Task: estimate the r²SCAN result for NiAs-type BaO [P63/mmc].
Answer: electron effective mass for density of states calculations 0.58 m₀, lightest principal electron mass 0.38 m₀, electron effective mass in the heaviest direction 0.69 m₀, interband spacing to the next-higher band at the electron band edge 1.81 eV, hole DOS mass 2.58 m₀ and hole effective mass in the lightest direction 1.60 m₀
As measured, BaO (phase not stated) has an electron mass of 0.59 m_e (600 K, Hall mobility).

Q: What does r²SCAN give for BaCdO2 [Cmcm]?
A: The electron effective mass for density of states calculations is 0.46 m₀, the lightest principal electron mass is 0.39 m₀, the electron effective mass in the heaviest direction is 0.53 m₀, the interband spacing to the next-higher band at the electron band edge is 2.38 eV, the hole DOS mass is 3.45 m₀ and the hole effective mass in the lightest direction is 0.64 m₀.

Q: What does r²SCAN give for AgScO2 [P63/mmc]?
A: The electron effective mass for density of states calculations is 0.79 m₀, the lightest principal electron mass is 0.30 m₀, the electron effective mass in the heaviest direction is 1.33 m₀, the interband spacing to the next-higher band at the electron band edge is 1.46 eV, the hole DOS mass is 7.04 m₀ and the hole effective mass in the lightest direction is 1.67 m₀.

Task: estimate the r²SCAN+rVV10 result for Cu4TiTe4 [No. 215].
Answer: electron effective mass for density of states calculations 11.63 m₀, lightest principal electron mass 2.76 m₀, electron effective mass in the heaviest direction 2.76 m₀, interband spacing to the next-higher band at the electron band edge 0.05 eV, hole DOS mass 3.78 m₀ and hole effective mass in the lightest direction 0.81 m₀

Q: What does r²SCAN+rVV10 give for PbSb2Se2S2 [R-3m]?
A: The electron effective mass for density of states calculations is 0.17 m₀, the lightest principal electron mass is 0.16 m₀, the electron effective mass in the heaviest direction is 0.27 m₀, the interband spacing to the next-higher band at the electron band edge is 1.01 eV, the hole DOS mass is 0.23 m₀ and the hole effective mass in the lightest direction is 0.23 m₀.

Task: estimate the r²SCAN+rVV10 result for CsSnI2Cl [No. 62].
Answer: electron effective mass for density of states calculations 0.42 m₀, lightest principal electron mass 0.14 m₀, electron effective mass in the heaviest direction 1.81 m₀, interband spacing to the next-higher band at the electron band edge 0.06 eV, hole DOS mass 0.10 m₀ and hole effective mass in the lightest direction 0.06 m₀

Q: What does r²SCAN+rVV10 give for B3PS2 [R3m]?
A: The electron effective mass for density of states calculations is 2.97 m₀, the lightest principal electron mass is 0.29 m₀, the electron effective mass in the heaviest direction is 3.37 m₀, the interband spacing to the next-higher band at the electron band edge is 0.83 eV, the hole DOS mass is 0.80 m₀ and the hole effective mass in the lightest direction is 0.24 m₀.

Task: estimate the r²SCAN result for orthorhombic Bi2SiO5 [No. 36].
Answer: electron effective mass for density of states calculations 0.68 m₀, lightest principal electron mass 0.37 m₀, electron effective mass in the heaviest direction 3.24 m₀, interband spacing to the next-higher band at the electron band edge 1.08 eV, hole DOS mass 2.11 m₀ and hole effective mass in the lightest direction 0.74 m₀

Task: estimate the r²SCAN+rVV10 result for Tl2CdGeTe4 [No. 121].
Answer: electron effective mass for density of states calculations 0.61 m₀, lightest principal electron mass 0.23 m₀, electron effective mass in the heaviest direction 0.24 m₀, interband spacing to the next-higher band at the electron band edge 1.86 eV, hole DOS mass 0.58 m₀ and hole effective mass in the lightest direction 0.33 m₀

Task: estimate the r²SCAN result for Ac2ZnO4 [No. 64].
Answer: electron effective mass for density of states calculations 0.62 m₀, lightest principal electron mass 0.48 m₀, electron effective mass in the heaviest direction 0.91 m₀, interband spacing to the next-higher band at the electron band edge 1.20 eV, hole DOS mass 2.12 m₀ and hole effective mass in the lightest direction 0.47 m₀

Task: estimate the r²SCAN result for Ga2GeO5 [No. 15].
Answer: electron effective mass for density of states calculations 0.26 m₀, lightest principal electron mass 0.26 m₀, electron effective mass in the heaviest direction 0.28 m₀, interband spacing to the next-higher band at the electron band edge 3.31 eV, hole DOS mass 6.96 m₀ and hole effective mass in the lightest direction 1.36 m₀

Q: What does r²SCAN+D4 give for WS4 [No. 5]?
A: The electron effective mass for density of states calculations is 1.61 m₀, the minimum interband spacing to the next-higher band over near-edge electron states is 0.00 eV, the lightest principal electron mass is 0.30 m₀, the interband spacing to the next-higher band at the electron band edge is 0.00 eV, the hole DOS mass is 1.95 m₀ and the smallest energy separation to the next band among states near the valence band maximum is 0.30 eV.

Task: estimate the r²SCAN+rVV10 result for Li4CuCl5 [No. 186].
Answer: electron effective mass for density of states calculations 0.66 m₀, lightest principal electron mass 0.39 m₀, electron effective mass in the heaviest direction 3.52 m₀, interband spacing to the next-higher band at the electron band edge 0.05 eV, hole DOS mass 4.26 m₀ and hole effective mass in the lightest direction 1.66 m₀

Task: estimate the r²SCAN+rVV10 result for ScOCl [No. 59].
Answer: electron effective mass for density of states calculations 4.35 m₀, lightest principal electron mass 0.86 m₀, interband spacing to the next-higher band at the electron band edge 0.11 eV, hole DOS mass 3.66 m₀, hole effective mass in the lightest direction 1.45 m₀ and highest hole effective mass in any crystal direction 6.85 m₀

Q: What does r²SCAN+rVV10 give for CsCaICl2 [Cmcm]?
A: The electron effective mass for density of states calculations is 0.98 m₀, the lightest principal electron mass is 0.43 m₀, the electron effective mass in the heaviest direction is 1.68 m₀, the interband spacing to the next-higher band at the electron band edge is 0.30 eV, the hole DOS mass is 3.15 m₀ and the hole effective mass in the lightest direction is 0.40 m₀.

Task: estimate the r²SCAN result for CaSi2H4I2 [No. 42].
Answer: electron effective mass for density of states calculations 1.69 m₀, lightest principal electron mass 0.47 m₀, electron effective mass in the heaviest direction 27.85 m₀, interband spacing to the next-higher band at the electron band edge 0.22 eV, hole DOS mass 1.55 m₀ and hole effective mass in the lightest direction 0.19 m₀

Q: What does r²SCAN give for Sr2BiSbO6 [No. 148]?
A: The electron effective mass for density of states calculations is 1.00 m₀, the lightest principal electron mass is 0.49 m₀, the electron effective mass in the heaviest direction is 0.49 m₀, the interband spacing to the next-higher band at the electron band edge is 1.77 eV, the hole DOS mass is 3.80 m₀ and the hole effective mass in the lightest direction is 1.17 m₀.

Q: What does r²SCAN give for BaZnBe2O4 [No. 190]?
A: The electron effective mass for density of states calculations is 0.59 m₀, the lightest principal electron mass is 0.48 m₀, the electron effective mass in the heaviest direction is 1.00 m₀, the interband spacing to the next-higher band at the electron band edge is 0.34 eV, the hole DOS mass is 2.29 m₀ and the hole effective mass in the lightest direction is 1.42 m₀.

Q: What does r²SCAN give for Ga3AsP2 [No. 156]?
A: The electron effective mass for density of states calculations is 0.849 m₀, the lightest principal electron mass is 0.23 m₀, the electron effective mass in the heaviest direction is 0.44 m₀, the interband spacing to the next-higher band at the electron band edge is 0.64 eV, the hole DOS mass is 0.936 m₀ and the hole effective mass in the lightest direction is 0.309 m₀.

Q: What does r²SCAN+rVV10 give for InGaSe2 [No. 160]?
A: The electron effective mass for density of states calculations is 0.13 m₀, the lightest principal electron mass is 0.12 m₀, the electron effective mass in the heaviest direction is 0.14 m₀, the interband spacing to the next-higher band at the electron band edge is 1.88 eV, the hole DOS mass is 0.70 m₀ and the hole effective mass in the lightest direction is 0.13 m₀.

Q: What does r²SCAN give for TaNbSe2Cl2 [No. 31]?
A: The electron effective mass for density of states calculations is 1.99 m₀, the lightest principal electron mass is 0.70 m₀, the electron effective mass in the heaviest direction is 0.74 m₀, the interband spacing to the next-higher band at the electron band edge is 0.10 eV, the hole DOS mass is 1.22 m₀ and the hole effective mass in the lightest direction is 0.54 m₀.

Q: What does r²SCAN give for Cs2AgGeCl5 [No. 12]?
A: The electron effective mass for density of states calculations is 0.80 m₀, the lightest principal electron mass is 0.38 m₀, the interband spacing to the next-higher band at the electron band edge is 0.76 eV, the hole DOS mass is 0.83 m₀, the hole effective mass in the lightest direction is 0.27 m₀ and the splitting between the top two valence bands at the VBM is 0.02 eV.

Task: estimate the r²SCAN result for KLi2Sb [No. 225].
Answer: electron effective mass for density of states calculations 1.57 m₀, lightest principal electron mass 0.475 m₀, electron effective mass in the heaviest direction 0.475 m₀, interband spacing to the next-higher band at the electron band edge 0.48 eV, hole DOS mass 0.931 m₀ and hole effective mass in the lightest direction 0.438 m₀

Task: estimate the r²SCAN result for LiPbO(OH) [No. 129].
Answer: electron effective mass for density of states calculations 2.21 m₀, lightest principal electron mass 0.27 m₀, electron effective mass in the heaviest direction 28.49 m₀, interband spacing to the next-higher band at the electron band edge 0.52 eV, hole DOS mass 3.33 m₀ and hole effective mass in the lightest direction 0.49 m₀

Task: estimate the r²SCAN+rVV10 result for KAgSe [P4/nmm].
Answer: electron effective mass for density of states calculations 0.19 m₀, lightest principal electron mass 0.19 m₀, electron effective mass in the heaviest direction 0.23 m₀, interband spacing to the next-higher band at the electron band edge 2.15 eV, hole DOS mass 3.25 m₀ and hole effective mass in the lightest direction 0.60 m₀

Q: What does r²SCAN+rVV10 give for BaSn3S4 [No. 160]?
A: The electron effective mass for density of states calculations is 0.31 m₀, the lightest principal electron mass is 0.31 m₀, the electron effective mass in the heaviest direction is 0.38 m₀, the interband spacing to the next-higher band at the electron band edge is 0.78 eV, the hole DOS mass is 0.68 m₀ and the hole effective mass in the lightest direction is 0.40 m₀.

Task: estimate the r²SCAN result for Si15N19 [No. 12].
Answer: electron effective mass for density of states calculations 1.87 m₀, lightest principal electron mass 0.85 m₀, interband spacing to the next-higher band at the electron band edge 0.25 eV, hole DOS mass 2.15 m₀, hole effective mass in the lightest direction 0.44 m₀ and splitting between the top two valence bands at the VBM 0.71 eV

Q: What does r²SCAN+rVV10 give for MgMnCl6 [No. 146]?
A: The electron effective mass for density of states calculations is 8.18 m₀, the lightest principal electron mass is 4.33 m₀, the electron effective mass in the heaviest direction is 6.22 m₀, the interband spacing to the next-higher band at the electron band edge is 0.20 eV, the hole DOS mass is 9.05 m₀ and the hole effective mass in the lightest direction is 2.68 m₀.

Q: What does r²SCAN give for Li5SbSe [P4/mmm]?
A: The electron effective mass for density of states calculations is 0.42 m₀, the lightest principal electron mass is 0.43 m₀, the electron effective mass in the heaviest direction is 0.45 m₀, the interband spacing to the next-higher band at the electron band edge is 0.56 eV, the hole DOS mass is 1.27 m₀ and the hole effective mass in the lightest direction is 0.24 m₀.

Task: estimate the r²SCAN+rVV10 result for HfS3 [No. 11].
Answer: electron effective mass for density of states calculations 1.36 m₀, lightest principal electron mass 0.28 m₀, electron effective mass in the heaviest direction 14.25 m₀, interband spacing to the next-higher band at the electron band edge 0.79 eV, hole DOS mass 2.13 m₀ and hole effective mass in the lightest direction 0.41 m₀

Task: estimate the r²SCAN+rVV10 result for Ga2AsS2 [No. 164].
Answer: electron effective mass for density of states calculations 1.96 m₀, lightest principal electron mass 0.39 m₀, electron effective mass in the heaviest direction 0.65 m₀, interband spacing to the next-higher band at the electron band edge 0.39 eV, hole DOS mass 1.52 m₀ and hole effective mass in the lightest direction 0.28 m₀

Task: estimate the r²SCAN result for Ba2Mn2SbAsF2 [No. 99].
Answer: electron effective mass for density of states calculations 3.20 m₀, lightest principal electron mass 1.88 m₀, electron effective mass in the heaviest direction 5.71 m₀, interband spacing to the next-higher band at the electron band edge 0.12 eV, hole DOS mass 2.16 m₀ and hole effective mass in the lightest direction 0.37 m₀